Calculated properties

Q: What does r²SCAN give for stannite Cu$_{2}$FeSnS$_{4}$?
A: The ρ$_{calc}$ is 4.53 g/cm^3, the formation energy with respect to competing phases is 20 meV/atom and the cohesion energy is 3.92 eV/atom.
Experiment gives it a density of 4.4 g/cm³ (stannite).